Calculated properties

Calculations on La2Pd2Al3 (C2/m) with r2SCAN meta-GGA (remark: metallic, and in good metals electrons carry most of the heat) yield a ratio of bulk to shear moduli (K/G) of 2.39, a longitudinal sound velocity of 4.55 km/s, a transverse speed of sound of 2.36 km/s, an average sound velocity of 2.64 km/s, a Debye temperature of 282 K and a minimum lattice thermal conductivity κ_min of 0.66 W/m-K. With r2SCAN+U, we obtain for Li4Ni3Fe(PO4)4 (Pm) a formation energy per atom of -2.29 eV/atom.